Relaxed structures from a DFT study of C on Sb's site at the Ga core of the 30° Shockley partial in GaSb (F-43m)

They can include metastable forms and reference structures, such as a clean host or a free molecule. Learned potentials proposed many of the starting structures, and made any amorphous part.

The defect in the perfect supercell (CGa288Sb287), relaxed in r2SCAN:
576
Lattice="22.5373 -21.2484 0 22.5373 21.2484 0 0 0 17.3492" pbc="T T T"
Sb 17.531 -15.053 -0.001
Ga 20.034 -14.166 0
Sb 12.523 -11.509 0
Sb 20.038 -11.508 0
Ga 15.027 -10.622 0.001
Ga 22.543 -10.624 0
Sb 15.029 -7.964 0
Sb 22.553 -7.967 0.001
Ga 10.014 -7.081 0
Ga 17.535 -7.078 0.001
Ga 25.063 -7.088 -0.001
Sb 10.014 -4.422 -0.001
Sb 17.531 -4.419 0
Sb 25.056 -4.43 -0.001
Ga 12.519 -3.534 0
Ga 20.039 -3.54 0.001
Sb 12.518 -0.876 -0.001
Sb 20.036 -0.882 0
Sb 27.556 -0.896 -0.001
Ga 15.021 0.017 0
Ga 22.542 -0.001 0.001
Ga 30.063 -0.02 0.001
Sb 30.057 2.641 0.002
Sb 22.539 2.656 0
Ga 25.045 3.536 0.001
Ga 32.558 3.534 0.001
Ga 40.063 3.536 -0.002
Ga 17.526 3.552 -0.002
Sb 25.041 6.194 0
Sb 32.556 6.193 0
Ga 20.027 7.087 0
Ga 27.547 7.075 0.001
Ga 35.06 7.081 0.001
Sb 27.544 9.734 -0.001
Ga 14.994 10.648 0.011
Ga 30.048 10.622 0
Sb 30.045 13.281 -0.001
Ga 25.026 14.163 -0.002
Sb 33.794 -7.958 2.025
Sb 26.365 -7.966 2.141
Ga 28.9 -7.096 2.109
Ga 36.298 -7.113 2.15
Ga 31.349 -3.633 2.111
Sb 31.326 -0.951 2.143
Sb 13.746 6.258 2.134
Sb 18.716 13.284 2.134
Ga 21.284 -17.706 2.167
Sb 21.291 -15.048 2.167
Sb 28.801 -15.042 2.166
Ga 16.278 -14.167 2.168
Ga 23.796 -14.161 2.166
Sb 16.28 -11.508 2.169
Sb 23.802 -11.504 2.166
Sb 31.313 -11.491 2.151
Ga 11.268 -10.624 2.169
Ga 18.785 -10.621 2.17
Ga 26.31 -10.621 2.161
Ga 33.825 -10.602 2.15
Sb 11.268 -7.965 2.17
Sb 18.79 -7.963 2.17
Ga 13.775 -7.079 2.171
Ga 21.299 -7.083 2.17
Sb 6.255 -4.424 2.166
Sb 13.773 -4.42 2.169
Sb 21.294 -4.425 2.169
Sb 28.822 -4.442 2.155
Sb 36.298 -4.445 2.15
Ga 38.793 -3.552 2.165
Ga 8.759 -3.535 2.167
Ga 16.278 -3.533 2.17
Ga 23.802 -3.546 2.167
Sb 1.244 -0.887 2.165
Sb 8.761 -0.876 2.165
Sb 16.275 -0.873 2.168
Sb 23.796 -0.888 2.169
Sb 38.81 -0.893 2.166
Ga 3.748 0.002 2.166
Ga 11.265 0.016 2.165
Ga 18.783 0.005 2.169
Ga 26.304 -0.01 2.167
Ga 33.81 -0.018 2.162
Ga 41.311 -0.005 2.167
Sb 26.299 2.649 2.169
Sb 33.809 2.643 2.167
Sb 3.754 2.659 2.166
Sb 11.264 2.675 2.163
Sb 18.779 2.662 2.167
Sb 41.318 2.654 2.167
Ga 21.285 3.542 2.17
Ga 28.805 3.528 2.17
Ga 36.311 3.532 2.167
Ga 6.258 3.55 2.166
Ga 13.758 3.591 2.152
Sb 21.282 6.199 2.168
Sb 28.801 6.188 2.17
Sb 36.312 6.192 2.168
Ga 8.764 7.106 2.165
Ga 16.264 7.096 2.164
Ga 23.787 7.08 2.169
Ga 31.303 7.078 2.17
Sb 16.263 9.748 2.163
Sb 23.783 9.738 2.166
Sb 31.301 9.737 2.169
Ga 18.763 10.629 2.164
Ga 26.288 10.618 2.168
Sb 26.283 13.277 2.166
Ga 21.234 14.161 2.151
Ga 28.788 14.166 2.167
Sb 21.267 16.818 2.162
Ga 23.774 17.703 2.164
Sb 22.536 -18.592 4.336
Ga 25.039 -17.705 4.336
Sb 17.534 -15.049 4.336
Sb 25.044 -15.048 4.336
Ga 20.038 -14.163 4.336
Ga 27.548 -14.162 4.335
Sb 12.523 -11.51 4.337
Sb 20.042 -11.505 4.337
Sb 27.556 -11.507 4.333
Ga 15.027 -10.622 4.338
Ga 22.549 -10.622 4.336
Ga 30.064 -10.629 4.327
Sb 15.032 -7.963 4.339
Sb 22.574 -7.965 4.329
Sb 30.071 -7.973 4.327
Ga 10.01 -7.081 4.338
Ga 17.54 -7.077 4.342
Ga 25.093 -7.09 4.317
Ga 32.575 -7.099 4.267
Sb 10.012 -4.422 4.336
Sb 17.532 -4.417 4.339
Sb 25.062 -4.433 4.332
Sb 32.568 -4.444 4.327
Sb 40.055 -4.43 4.332
Ga 27.57 -3.559 4.329
Ga 35.069 -3.555 4.326
Ga 4.997 -3.542 4.335
Ga 12.517 -3.533 4.337
Ga 20.041 -3.54 4.339
Sb 5.002 -0.884 4.335
Sb 12.516 -0.873 4.335
Sb 20.036 -0.882 4.338
Sb 27.561 -0.9 4.332
Sb 35.062 -0.896 4.334
Sb 42.565 -0.887 4.335
Ga 7.506 0.005 4.335
Ga 15.017 0.024 4.331
Ga 22.544 -0.003 4.34
Ga 30.075 -0.045 4.319
Ga 37.562 -0.005 4.335
Ga 45.068 -0.001 4.336
Sb 30.063 2.623 4.329
Sb 7.509 2.662 4.335
Sb 15.011 2.686 4.324
Sb 22.539 2.655 4.339
Sb 37.565 2.653 4.337
Ga 25.046 3.535 4.339
Ga 32.559 3.53 4.336
Ga 40.067 3.541 4.336
Ga 10.011 3.554 4.335
Ga 17.523 3.55 4.335
Sb 10.013 6.21 4.333
Sb 17.519 6.206 4.332
Sb 25.041 6.193 4.338
Sb 32.557 6.19 4.337
Ga 12.515 7.103 4.333
Ga 20.024 7.087 4.334
Ga 27.548 7.071 4.341
Ga 35.06 7.079 4.337
Sb 20.022 9.744 4.332
Sb 27.543 9.732 4.338
Sb 12.513 9.755 4.331
Ga 15.018 10.627 4.338
Ga 22.526 10.624 4.334
Ga 30.046 10.622 4.338
Sb 15.009 13.281 4.332
Sb 22.506 13.281 4.323
Sb 30.041 13.281 4.338
Ga 17.509 14.161 4.333
Ga 25.016 14.162 4.33
Sb 25.029 16.82 4.333
Ga 20.02 17.703 4.335
Ga 21.285 -17.706 6.505
Sb 21.289 -15.048 6.506
Sb 28.799 -15.046 6.505
Ga 16.281 -14.165 6.506
Ga 23.793 -14.163 6.506
Sb 16.284 -11.506 6.506
Sb 23.8 -11.506 6.506
Sb 31.305 -11.504 6.506
Ga 11.268 -10.626 6.506
Ga 18.789 -10.62 6.506
Ga 26.308 -10.626 6.506
Ga 33.809 -10.615 6.506
Sb 11.267 -7.966 6.505
Sb 18.806 -7.962 6.506
Sb 26.319 -7.97 6.506
Sb 33.798 -7.962 6.504
Ga 13.773 -7.078 6.506
Ga 21.322 -7.084 6.507
Ga 28.827 -7.091 6.507
Ga 36.301 -7.09 6.506
Sb 6.251 -4.426 6.504
Sb 13.772 -4.418 6.505
Sb 21.3 -4.426 6.506
Sb 28.813 -4.436 6.507
Sb 36.308 -4.432 6.506
Ga 23.81 -3.551 6.507
Ga 31.321 -3.567 6.508
Ga 8.756 -3.538 6.505
Ga 16.275 -3.525 6.506
Ga 38.809 -3.548 6.505
Sb 1.246 -0.886 6.505
Sb 8.759 -0.88 6.504
Sb 16.269 -0.863 6.505
Sb 23.802 -0.892 6.506
Sb 31.316 -0.908 6.507
Sb 38.813 -0.889 6.505
Ga 3.75 0.001 6.505
Ga 11.262 0.01 6.505
Ga 18.78 0.007 6.506
Ga 26.311 -0.015 6.507
Ga 33.815 -0.014 6.506
Ga 41.314 -0.002 6.505
Sb 26.301 2.644 6.506
Sb 33.811 2.646 6.506
Sb 3.754 2.658 6.505
Sb 11.263 2.667 6.504
Sb 18.775 2.664 6.505
Sb 41.319 2.656 6.505
Ga 6.257 3.546 6.505
Ga 21.282 3.545 6.506
Ga 28.814 3.508 6.507
Ga 36.313 3.537 6.506
Ga 13.767 3.557 6.505
Sb 13.764 6.212 6.505
Sb 21.276 6.202 6.505
Sb 28.805 6.174 6.506
Sb 36.314 6.196 6.506
Ga 8.765 7.09 6.505
Ga 16.27 7.089 6.506
Ga 23.783 7.082 6.506
Ga 31.304 7.075 6.506
Sb 16.27 9.743 6.506
Sb 23.78 9.74 6.505
Sb 31.301 9.735 6.505
Ga 18.772 10.625 6.505
Ga 26.285 10.62 6.505
Sb 18.765 13.281 6.505
Sb 26.27 13.279 6.504
Ga 21.268 14.162 6.505
Ga 28.779 14.165 6.505
Sb 21.274 16.82 6.504
Ga 23.777 17.705 6.504
Sb 22.536 -18.592 8.674
Ga 25.04 -17.705 8.675
Sb 17.534 -15.05 8.675
Sb 25.044 -15.048 8.675
Ga 20.038 -14.163 8.676
Ga 27.548 -14.162 8.676
Sb 12.523 -11.51 8.674
Sb 20.042 -11.505 8.675
Sb 27.556 -11.507 8.677
Ga 15.027 -10.622 8.674
Ga 22.549 -10.622 8.677
Ga 30.064 -10.629 8.687
Sb 15.032 -7.963 8.672
Sb 22.574 -7.965 8.683
Sb 30.073 -7.973 8.685
Ga 10.01 -7.081 8.673
Ga 17.54 -7.077 8.671
Ga 25.094 -7.09 8.697
Ga 32.579 -7.101 8.744
Sb 10.012 -4.422 8.674
Sb 17.532 -4.417 8.672
Sb 25.061 -4.433 8.68
Sb 32.568 -4.446 8.687
Sb 40.056 -4.429 8.677
Ga 27.569 -3.558 8.685
Ga 35.069 -3.556 8.687
Ga 4.997 -3.542 8.675
Ga 12.517 -3.533 8.675
Ga 20.041 -3.54 8.674
Sb 5.002 -0.884 8.674
Sb 12.516 -0.874 8.675
Sb 20.036 -0.882 8.673
Sb 27.56 -0.9 8.68
Sb 35.062 -0.896 8.678
Sb 42.565 -0.887 8.674
Ga 7.506 0.005 8.674
Ga 15.017 0.024 8.68
Ga 22.544 -0.003 8.673
Ga 30.075 -0.046 8.696
Ga 37.562 -0.006 8.676
Ga 45.068 -0.001 8.674
Sb 30.063 2.622 8.683
Sb 7.509 2.662 8.674
Sb 15.011 2.685 8.685
Sb 22.539 2.655 8.672
Sb 37.565 2.653 8.675
Ga 25.046 3.535 8.674
Ga 32.559 3.529 8.676
Ga 40.067 3.541 8.675
Ga 10.011 3.553 8.675
Ga 17.522 3.551 8.676
Sb 10.013 6.209 8.677
Sb 17.518 6.206 8.679
Sb 25.041 6.193 8.672
Sb 32.557 6.189 8.675
Ga 12.515 7.1 8.678
Ga 20.023 7.088 8.677
Ga 27.547 7.071 8.671
Ga 35.06 7.078 8.675
Sb 20.021 9.745 8.678
Sb 27.543 9.732 8.671
Sb 12.514 9.753 8.679
Ga 15.019 10.627 8.676
Ga 22.525 10.624 8.675
Ga 30.046 10.622 8.673
Sb 15.01 13.281 8.678
Sb 22.506 13.281 8.685
Sb 30.041 13.281 8.672
Ga 17.51 14.161 8.678
Ga 25.016 14.162 8.68
Sb 25.029 16.82 8.675
Ga 20.02 17.703 8.675
Ga 21.284 -17.706 10.844
Sb 21.291 -15.048 10.844
Sb 28.801 -15.042 10.845
Ga 16.278 -14.168 10.844
Ga 23.797 -14.161 10.846
Sb 16.28 -11.508 10.843
Sb 23.802 -11.504 10.845
Ga 11.268 -10.625 10.842
Ga 18.785 -10.622 10.843
Ga 26.31 -10.621 10.849
Sb 11.268 -7.966 10.841
Sb 18.79 -7.963 10.841
Ga 13.775 -7.079 10.841
Ga 21.299 -7.083 10.843
Sb 6.255 -4.424 10.842
Sb 13.772 -4.42 10.842
Sb 21.294 -4.425 10.843
Ga 38.793 -3.552 10.844
Ga 8.759 -3.535 10.843
Ga 16.277 -3.533 10.842
Ga 23.802 -3.546 10.846
Sb 1.244 -0.887 10.844
Sb 8.761 -0.876 10.844
Sb 16.275 -0.874 10.842
Sb 23.796 -0.888 10.843
Sb 38.81 -0.893 10.845
Ga 3.748 0.002 10.844
Ga 11.265 0.016 10.845
Ga 18.782 0.005 10.843
Ga 26.303 -0.01 10.846
Ga 33.81 -0.018 10.85
Ga 41.311 -0.005 10.844
Sb 26.299 2.649 10.843
Sb 33.808 2.642 10.845
Sb 3.754 2.659 10.844
Sb 11.264 2.675 10.846
Sb 18.778 2.662 10.843
Sb 41.319 2.654 10.844
Ga 21.285 3.542 10.842
Ga 28.805 3.528 10.843
Ga 36.311 3.531 10.846
Ga 6.258 3.55 10.844
Sb 21.282 6.199 10.842
Sb 28.8 6.188 10.841
Sb 36.312 6.192 10.844
Ga 8.765 7.106 10.845
Ga 16.264 7.098 10.848
Ga 23.787 7.08 10.842
Ga 31.303 7.078 10.842
Sb 23.783 9.738 10.842
Sb 31.301 9.737 10.841
Ga 18.762 10.629 10.847
Ga 26.288 10.619 10.842
Sb 26.284 13.278 10.842
Ga 28.789 14.166 10.843
Sb 21.268 16.817 10.846
Ga 23.774 17.703 10.844
Sb 31.315 -11.491 10.86
Ga 33.827 -10.599 10.859
Sb 26.366 -7.966 10.871
Ga 28.901 -7.094 10.902
Ga 36.294 -7.113 10.859
Sb 28.82 -4.441 10.859
Sb 36.298 -4.446 10.861
Ga 31.348 -3.634 10.904
Sb 31.326 -0.953 10.87
Ga 13.758 3.592 10.858
Sb 13.746 6.259 10.877
Sb 16.261 9.75 10.851
Sb 18.715 13.284 10.877
Ga 21.232 14.16 10.858
Sb 33.791 -7.957 10.989
Sb 22.536 -18.594 13.012
Ga 25.04 -17.703 13.013
Sb 17.531 -15.054 13.012
Sb 25.049 -15.047 13.014
Ga 20.034 -14.166 13.012
Ga 27.554 -14.154 13.016
Sb 12.522 -11.509 13.011
Sb 20.038 -11.508 13.012
Sb 27.56 -11.502 13.015
Ga 15.027 -10.622 13.012
Ga 22.543 -10.624 13.012
Ga 30.061 -10.605 13.038
Sb 15.029 -7.964 13.011
Sb 22.554 -7.967 13.011
Ga 10.014 -7.081 13.011
Ga 17.535 -7.078 13.012
Ga 25.064 -7.088 13.013
Sb 10.014 -4.422 13.011
Sb 17.531 -4.42 13.011
Sb 25.055 -4.43 13.014
Sb 40.04 -4.437 13.015
Ga 27.565 -3.556 13.027
Ga 35.043 -3.561 13.04
Ga 5.001 -3.538 13.011
Ga 12.519 -3.534 13.011
Ga 20.039 -3.54 13.012
Sb 5.006 -0.879 13.011
Sb 12.518 -0.876 13.011
Sb 20.035 -0.882 13.011
Sb 27.556 -0.897 13.014
Sb 35.057 -0.903 13.016
Sb 42.559 -0.893 13.013
Ga 7.509 0.013 13.013
Ga 15.021 0.016 13.011
Ga 22.542 -0.002 13.012
Ga 30.064 -0.021 13.014
Ga 37.555 -0.016 13.016
Ga 45.063 -0.003 13.013
Sb 30.057 2.64 13.011
Sb 37.562 2.645 13.014
Sb 7.514 2.672 13.013
Sb 15.018 2.676 13.012
Sb 22.539 2.656 13.011
Ga 25.045 3.537 13.012
Ga 32.558 3.533 13.012
Ga 40.063 3.536 13.013
Ga 10.015 3.568 13.015
Ga 17.526 3.552 13.012
Sb 10.016 6.228 13.016
Sb 17.522 6.208 13.013
Sb 25.041 6.194 13.011
Sb 32.556 6.193 13.011
Ga 20.027 7.086 13.011
Ga 27.547 7.075 13.011
Ga 35.059 7.08 13.012
Sb 20.021 9.742 13.013
Sb 27.544 9.734 13.01
Ga 14.992 10.647 13.007
Ga 22.526 10.622 13.012
Ga 30.047 10.622 13.011
Sb 22.518 13.28 13.012
Sb 30.045 13.28 13.01
Ga 25.026 14.163 13.01
Sb 25.034 16.822 13.01
Ga 20.009 17.697 13.015
Sb 30.199 -7.962 13.082
Sb 32.599 -4.572 13.082
Ga 12.491 7.187 13.056
Sb 12.466 9.867 13.098
Sb 14.886 13.291 13.1
Ga 17.421 14.158 13.057
Ga 32.828 -7.282 13.489
Ga 21.272 -17.72 15.18
Sb 21.282 -15.059 15.18
Sb 28.841 -14.994 15.18
Ga 16.278 -14.165 15.181
Ga 23.787 -14.169 15.18
Sb 16.28 -11.507 15.18
Sb 23.793 -11.511 15.18
Sb 31.407 -11.38 15.181
Ga 11.269 -10.625 15.18
Ga 18.785 -10.621 15.181
Ga 26.299 -10.626 15.18
Ga 33.806 -10.039 15.177
Sb 11.268 -7.966 15.18
Sb 18.791 -7.963 15.18
Sb 26.313 -7.97 15.18
C 33.808 -7.97 15.181
Ga 35.754 -7.28 15.175
Ga 13.774 -7.079 15.181
Ga 21.3 -7.082 15.181
Ga 28.828 -7.113 15.182
Sb 36.228 -4.571 15.181
Sb 6.256 -4.424 15.179
Sb 13.773 -4.42 15.18
Sb 21.292 -4.425 15.18
Sb 28.828 -4.446 15.181
Ga 31.342 -3.562 15.182
Ga 38.735 -3.628 15.18
Ga 8.76 -3.536 15.18
Ga 16.277 -3.532 15.18
Ga 23.8 -3.546 15.182
Sb 1.253 -0.879 15.179
Sb 8.762 -0.878 15.179
Sb 16.274 -0.873 15.18
Sb 23.796 -0.888 15.181
Sb 31.311 -0.904 15.182
Sb 38.778 -0.946 15.18
Ga 3.758 0.017 15.179
Ga 11.265 0.012 15.18
Ga 18.782 0.005 15.181
Ga 26.303 -0.008 15.182
Ga 33.809 -0.009 15.181
Ga 41.283 -0.035 15.18
Sb 33.809 2.65 15.181
Sb 41.304 2.632 15.18
Sb 3.771 2.678 15.179
Sb 11.266 2.671 15.179
Sb 18.779 2.662 15.18
Sb 26.298 2.65 15.18
Ga 21.285 3.543 15.181
Ga 28.805 3.527 15.181
Ga 36.311 3.537 15.181
Ga 6.277 3.587 15.179
Ga 13.765 3.57 15.179
Sb 13.763 6.23 15.181
Sb 21.282 6.2 15.18
Sb 28.801 6.187 15.18
Sb 36.312 6.196 15.18
Ga 16.27 7.107 15.18
Ga 23.787 7.08 15.18
Ga 31.303 7.078 15.181
Ga 8.815 7.188 15.18
Sb 23.784 9.738 15.179
Sb 31.302 9.737 15.18
Sb 16.25 9.759 15.183
Ga 18.756 10.623 15.179
Ga 26.289 10.62 15.18
Sb 18.75 13.279 15.181
Sb 26.283 13.278 15.179
Ga 21.258 14.165 15.179
Ga 28.789 14.165 15.18
Sb 21.276 16.822 15.179
Ga 23.781 17.71 15.179
Ga 32.834 -7.283 16.877
Sb 22.535 -18.594 17.347
Ga 25.04 -17.703 17.346
Sb 25.048 -15.047 17.346
Ga 27.553 -14.156 17.344
Sb 27.56 -11.503 17.344
Ga 30.059 -10.605 17.323
Sb 30.202 -7.962 17.279
Sb 32.598 -4.572 17.282
Sb 40.04 -4.439 17.344
Ga 27.566 -3.556 17.338
Ga 35.043 -3.561 17.322
Ga 5.001 -3.538 17.347
Sb 5.006 -0.879 17.347
Sb 35.059 -0.902 17.345
Sb 42.559 -0.893 17.346
Ga 7.509 0.013 17.346
Ga 37.556 -0.014 17.345
Ga 45.063 -0.003 17.346
Sb 37.562 2.646 17.347
Sb 7.514 2.673 17.346
Sb 15.018 2.676 17.346
Ga 10.015 3.569 17.344
Sb 10.018 6.229 17.343
Sb 17.521 6.208 17.346
Ga 12.492 7.19 17.306
Sb 20.021 9.743 17.346
Sb 12.467 9.87 17.26
Ga 22.525 10.622 17.347
Sb 14.885 13.29 17.255
Sb 22.518 13.28 17.345
Ga 17.419 14.155 17.306
Sb 25.034 16.822 17.347
Ga 20.009 17.697 17.343
